First-principles data

[r²SCAN+rVV10] La₆As₂TeSe₃ in C2/m, monoclinic: elastic constant (C11) = 162 GPa, elastic constant (C12) = 22.6 GPa, elastic constant (C13) = 27.2 GPa, elastic constant (C22) = 121 GPa, elastic constant (C23) = 70.2 GPa, elastic constant (C33) = 114 GPa
[r2SCAN meta-GGA] Y₅Ni₂In₄ in Pbam, orthorhombic: elastic constant (C11) = 113 GPa, elastic constant (C12) = 45.2 GPa, elastic constant (C13) = 56.4 GPa, elastic constant (C22) = 132 GPa, elastic constant (C23) = 49.1 GPa, elastic constant (C33) = 97.7 GPa
[r2SCAN meta-GGA] SrHfGeO₅ in C2/c, monoclinic: elastic constant (C44) = 35.0 GPa, elastic constant (C55) = 83.3 GPa, elastic constant (C66) = 47.5 GPa, elastic constant (C15) = 47.9 GPa, elastic constant (C25) = 6.1 GPa, elastic constant (C35) = -18.7 GPa
[r²SCAN+rVV10] alpha-BeCl2 in Ibam: elastic constant (C44) = 7.5 GPa, elastic constant (C55) = 4.4 GPa, elastic constant (C66) = 9.6 GPa
[r2SCAN meta-GGA] Nb₄NiGe in P4/mcc, tetragonal: elastic constant (C11) = 317 GPa, elastic constant (C12) = 124 GPa, elastic constant (C13) = 132 GPa, elastic constant (C33) = 334 GPa, elastic constant (C44) = 114 GPa, elastic constant (C66) = 109 GPa
[r2SCAN meta-GGA] Sc₂Hf₂N₃ in C2/m, monoclinic: elastic constant (C46) = -5.4 GPa
[r2SCAN meta-GGA] La₂NiAg in P2₁/m, monoclinic: elastic constant (C11) = 59.7 GPa, elastic constant (C12) = 49.4 GPa, elastic constant (C13) = 43.0 GPa, elastic constant (C22) = 75.8 GPa, elastic constant (C23) = 44.9 GPa, elastic constant (C33) = 66.3 GPa
[r2SCAN meta-GGA] Pt3CuB in C2/m: elastic constant (C44) = 33.9 GPa, elastic constant (C55) = 39.4 GPa, elastic constant (C66) = 76.1 GPa, elastic constant (C15) = -5.2 GPa, elastic constant (C25) = 8.2 GPa, elastic constant (C35) = -10.2 GPa
[r2SCAN meta-GGA] HfTi2Ge in Cmcm: elastic constant (C11) = 184 GPa, elastic constant (C12) = 72.7 GPa, elastic constant (C13) = 123 GPa, elastic constant (C22) = 267 GPa, elastic constant (C23) = 72.6 GPa, elastic constant (C33) = 184 GPa
[r2SCAN meta-GGA] HfNiPdZn in F4̄3m, cubic: elastic constant (C11) = 191 GPa, elastic constant (C12) = 154 GPa, elastic constant (C44) = 58.6 GPa
[r2SCAN meta-GGA] SrAgZnGa₂ in I4̄m2, tetragonal: elastic constant (C11) = 106 GPa, elastic constant (C12) = 23.4 GPa, elastic constant (C13) = 50.0 GPa, elastic constant (C33) = 90.1 GPa, elastic constant (C44) = 31.5 GPa, elastic constant (C66) = 21.6 GPa
[r²SCAN+rVV10] Tl3AgTe2 in P21/c: elastic constant (C44) = 13.6 GPa, elastic constant (C55) = 10.3 GPa, elastic constant (C66) = 7.5 GPa, elastic constant (C15) = -3.8 GPa, elastic constant (C25) = -2.8 GPa, elastic constant (C35) = 1.9 GPa
[r2SCAN meta-GGA] NiRh₄Al₅ in P4/mmm, tetragonal: elastic constant (C11) = 325 GPa, elastic constant (C12) = 142 GPa, elastic constant (C13) = 159 GPa, elastic constant (C33) = 294 GPa, elastic constant (C44) = 124 GPa, elastic constant (C66) = 124 GPa
[r2SCAN meta-GGA] cotunnite HfO₂ in Pnma, orthorhombic: elastic constant (C44) = 60.5 GPa, elastic constant (C55) = 92.7 GPa, elastic constant (C66) = 144 GPa
[r2SCAN meta-GGA] NZP-type RbZr₂(PO₄)₃: elastic constant (C11) = 166 GPa, elastic constant (C12) = 83.4 GPa, elastic constant (C13) = 106 GPa, elastic constant (C33) = 195 GPa, elastic constant (C44) = 77.3 GPa, elastic constant (C14) = -14.1 GPa
[r²SCAN+rVV10] Na₂Ga₃Sb₃ in Pnma, orthorhombic: elastic constant (C44) = 33.6 GPa, elastic constant (C55) = 20.6 GPa, elastic constant (C66) = 18.1 GPa